Computed values

* wurtzite gallium nitride, titanium in an interstitial position (Ti_i), charge +3, spin 1/2, about Cs symmetry, nucleus: Ga with 4 N at 1.83 to 2.21 Å, 1 Ti at 2.46 Å and 3 Ga at 2.63 to 2.72 Å, 2.46 Å from the atom with the most spin: PBEsol on HSE06 geometries (remark: the isotropic part lacks core polarization) isotropic hyperfine parameter a(⁶⁹Ga) 57.1 MHz, axial hyperfine coupling constant b of ⁶⁹Ga (with A∥ = a + 2b) 17.9 MHz